| Formula | Space group | Case | Functional | Median free path (heat carriers) [nm] | Median speed (heat carriers) [km/s] | Median lifetime (heat carriers) [ps] |
|---|---|---|---|---|---|---|
| clinopyroxene zinc metasilicate | C2/c, monoclinic | 300 K | DFT (r2SCAN) | 6.4 | 3.0 | 2.4 |